First-principles data

| crystal | symmetry | theory | result |
|---|---|---|---|
| orthorhombic Ti3PtC | Imma | r2SCAN | Ti-3d N(E_F) per eV per Ti atom 0.45; Pt-5d N(E_F) per eV per Pt atom 0.10; C-2p N(E_F) per eV per C atom 0.043 |
| orthorhombic Ta2WAu | Cmmm | r2SCAN | Ta-5d N(E_F) per eV per Ta atom 0.56; W-5d N(E_F) per eV per W atom 0.38; Au-5d N(E_F) per eV per Au atom 0.14 |
| tetragonal LiPa5Se8 | I-4 | r2SCAN | Pa-6d N(E_F) per eV per Pa atom 0.23; Pa-5f N(E_F) per eV per Pa atom 1.08; Se-4p N(E_F) per eV per Se atom 0.029 |
| SrMgPdZn | R3m | r2SCAN | Sr-4d N(E_F) per eV per Sr atom 0.62; Pd-4d N(E_F) per eV per Pd atom 0.13; Zn-3d N(E_F) per eV per Zn atom 0.005 |
| monoclinic HfZrTiNi3PdAs4 | Pm | r2SCAN | As-4p N(E_F) per eV per As atom 0.073 |
| monoclinic Ni3Pt | C2/m | r2SCAN | Ni-3d N(E_F) per eV per Ni atom 0.74; Pt-5d N(E_F) per eV per Pt atom 0.42 |
| RuPd2Pt9 | P4/mmm | r2SCAN | Ru-4d N(E_F) per eV per Ru atom 1.32; Pd-4d N(E_F) per eV per Pd atom 1.25; Pt-5d N(E_F) per eV per Pt atom 1.42 |
| orthorhombic HfZr5Ru6 | Immm | r2SCAN | Hf-5d N(E_F) per eV per Hf atom 0.17; Zr-4d N(E_F) per eV per Zr atom 0.21; Ru-4d N(E_F) per eV per Ru atom 0.16 |
| Sn2SeS | R-3m | r2SCAN+rVV10 | Sn-5s N(E_F) per eV per Sn atom 0.004; Sn-5p N(E_F) per eV per Sn atom 0.016; Se-4p N(E_F) per eV per Se atom 0.006; S-3p N(E_F) per eV per S atom 0.006 |
| orthorhombic Ti3BiN | Cmcm | r2SCAN | Ti-3d N(E_F) per eV per Ti atom 1.06; Bi-6s N(E_F) per eV per Bi atom 0.022; Bi-6p N(E_F) per eV per Bi atom 0.20; N-2p N(E_F) per eV per N atom 0.042 |
| rhombohedral La2FeCo | R3m | r2SCAN+rVV10 | La-5d N(E_F) per eV per La atom 0.75; La-4f N(E_F) per eV per La atom 0.054; Fe-3d N(E_F) per eV per Fe atom 0.27; Co-3d N(E_F) per eV per Co atom 0.27 |
| hexagonal Zr3PdAl3Si2 | P-62m | r2SCAN | Zr-4d N(E_F) per eV per Zr atom 1.25; Pd-4d N(E_F) per eV per Pd atom 0.18; Al-3p N(E_F) per eV per Al atom 0.17; Si-3p N(E_F) per eV per Si atom 0.12 |
| tetragonal Ba3TaNb4O15 | P4/mbm | r2SCAN | Ba-5d N(E_F) per eV per Ba atom 0.009; Ta-5d N(E_F) per eV per Ta atom 0.14; Nb-4d N(E_F) per eV per Nb atom 0.38; O-2p N(E_F) per eV per O atom 0.012 |
| trigonal TaWC | P3m1 | r2SCAN | Ta-5d N(E_F) per eV per Ta atom 0.39; W-5d N(E_F) per eV per W atom 0.50; C-2p N(E_F) per eV per C atom 0.057 |
| Ba8Sb | I4/mmm | r2SCAN | Ba-5d N(E_F) per eV per Ba atom 0.70; Sb-5s N(E_F) per eV per Sb atom 0.015; Sb-5p N(E_F) per eV per Sb atom 0.085 |
| monoclinic Ta4WSe10 | Cm | r2SCAN+rVV10 | Ta-5d N(E_F) per eV per Ta atom 0.48; W-5d N(E_F) per eV per W atom 0.23; Se-4p N(E_F) per eV per Se atom 0.066 |
| tetragonal Nb5AlP2 | I4/mcm | r2SCAN | Nb-4d N(E_F) per eV per Nb atom 0.66; Al-3p N(E_F) per eV per Al atom 0.081; P-3p N(E_F) per eV per P atom 0.097 |
| tetragonal Y3RuPt2 | P4/mmm | r2SCAN | Y-4d N(E_F) per eV per Y atom 0.37; Ru-4d N(E_F) per eV per Ru atom 0.34; Pt-5d N(E_F) per eV per Pt atom 0.18 |
| Ti8CoAg3 | P4/mmm | r2SCAN | Ti-3d N(E_F) per eV per Ti atom 0.57; Co-3d N(E_F) per eV per Co atom 0.25; Ag-4d N(E_F) per eV per Ag atom 0.040 |
| orthorhombic CaGaAl | Pnma | r2SCAN | Ca-3d N(E_F) per eV per Ca atom 0.25; Ga-4s N(E_F) per eV per Ga atom 0.043; Ga-4p N(E_F) per eV per Ga atom 0.18; Al-3p N(E_F) per eV per Al atom 0.14 |
| orthorhombic La2Au3Zn2 | Cmcm | r2SCAN | La-5d N(E_F) per eV per La atom 1.09; La-4f N(E_F) per eV per La atom 0.14; Au-5d N(E_F) per eV per Au atom 0.056; Zn-3d N(E_F) per eV per Zn atom 0.007 |
| orthorhombic YTiP | Pnma | r2SCAN | Y-4d N(E_F) per eV per Y atom 0.14; Ti-3d N(E_F) per eV per Ti atom 0.21; P-3p N(E_F) per eV per P atom 0.016 |
| Mg2CuAuAs2 | Pm | r2SCAN | Cu-3d N(E_F) per eV per Cu atom 0.011; Au-5d N(E_F) per eV per Au atom 0.009; As-4s N(E_F) per eV per As atom 0.006; As-4p N(E_F) per eV per As atom 0.038 |
| tetragonal Eu4Cd2TlPb | P4/mmm | r2SCAN | Pb-6p N(E_F) per eV per Pb atom 0.34 |